{"formula": "isolated slab with 3 metal-atom layers built from bulk non-polar Pbcn HfO2 in the (110) orientation", "case": "4.9 x 5.7 x 5.2 Å reference cell for hkl, uncovered surfaces", "xc": "r²SCAN+rVV10", "remark": "the same calculation in HSE06 missed its lab check; the k-mesh can miss a band edge", "ionisation energy (from the bulk band edge, mean of both faces) [eV]": 7.09}
{"formula": "m-ZrO2 (110) slab in vacuum (P21/c, 8 cation layers)", "case": "with 1 × (3 O → 2 N) substitution on each surface per 39 Å² cell", "xc": "r²SCAN+rVV10", "remark": "not checked against measurements; the k-mesh can miss a band edge", "ionisation energy (mean of both faces) [eV]": 5.12, "electron affinity (mean of both faces) [eV]": 1.88, "calculated band gap (counting any surface states) [eV]": 3.25}